compound & space group & system & theory & remark & result \\
\hline
Sr5As2OS & P4/mmm & (101) surface, ending in half a plane of Sr2O over Sr, from the bulk band edges & HSE06 & - & ionization potential (IP) 2.57 eV \\
tetragonal ordered AlSb$_{0.5}$As$_{0.5}$ & No. 115 & point defect $\mathrm{Sb_{Al}}$ & r2SCAN+rVV10 with HSE06 band edges & - & ε(2+/+) − E$_{v}$ 0.44 eV; E$_{c}$ − ε(2+/+) 0.89 eV; ε(+/0) − E$_{v}$ 0.89 eV; E$_{c}$ − ε(+/0) 0.44 eV \\
monoclinic CsSbS$_{2}$ & No. 14 & (110) surface, outermost layer Cs, subsurface S, from the bulk band edges & HSE06 & - & conduction band minimum below the vacuum level 2.05 eV \\
tetragonal CuZn$_{2}$AlS$_{4}$ & No. 121 & self-trapped hole (STH) & r2SCAN & no self-trapped carrier was found & self-trapping energy 0.00 eV \\
monoclinic ordered AgBSe$_{0.5}$S$_{1.5}$ & No. 5 & point defect $\mathrm{H_{i}}$, in the growth that favours it most & r2SCAN with HSE06 band edges & - & energy of defect formation with the Fermi level at the gap centre 1.27 eV \\
hexagonal LaSeF & No. 194 & point defect $\mathrm{F_{i}}$ & r2SCAN with HSE06 band edges & - & no-phonon line energy for electron trapping by the defect in charge state 0 1.71 eV; Franck–Condon relaxation energy on electron trapping by the 0 charge state 0.72 eV; mean phonon energy ħω for electron capture at q = 0 37 meV; lower limit of the Huang-Rhys parameter for electron capture at q = 0 19.4; classical energy barrier to non-radiative electron capture by the defect in charge state 0 0.34 eV; free-to-bound emission peak (radiative electron capture, initial q = 0) 0.99 eV \\
rhombohedral Sc$_{2}$(CN$_{2}$)$_{3}$ & No. 167 & (11$\bar{2}$0) surface, outermost layer CN$_{4}$, subsurface 2 C, from the bulk band edges & r2SCAN & - & conduction band minimum below the vacuum level 3.56 eV \\
orthorhombic Zr$_{5}$Ga & No. 65 & (110) surface, outermost layer a half layer of Zr, subsurface Zr and Zr & r2SCAN & - & outward shift δz of outer Zr atoms with respect to mid-slab -0.25 Å \\
La4MgIr & F-43m & neutral La vacancy, site 24f at 0.31 0 0, La-rich & r2SCAN & - & unrelaxed formation energy E$_{f}$ 1.79 eV; total moment difference (final − initial) 0.0 μB \\
orthorhombic BaLaAuTeSe$_{2}$ & No. 63 & point defect $\mathrm{Se_{Te}}$, in the growth that favours it most & r2SCAN+rVV10 with HSE06 band edges & - & energy of defect formation with the Fermi level at the gap centre -0.04 eV \\
Rh2IrGa3 & P4/mmm & (100) surface, ending in half a plane of Ga over Rh2Ir & r2SCAN & - & surface energy 1.50 J/m2 \\
BaSiF6 & R-3m & (01-12) surface, ending in half a plane of F over 2 F and BaSi, from the bulk band edges & HSE06 & - & ionization potential (IP) 10.29 eV \\